DFT-HSE06 predicts that Na₆AsPS₈ (Pm) (remark: doubtful: it includes the strain energy of another functional's geometry) has an energy of mixing ΔE_mix (reference states: Na₃AsS₄ and Na₃PS₄, both in space group Pmn21) of 0.382 meV/atom.